{"compound": "erbium palladium oxide Er2Pd2O7", "space_group": "Fd-3m, no. 227", "system": "(110) facet", "method": "r2SCAN", "surface energy [J/m²]": 2.38}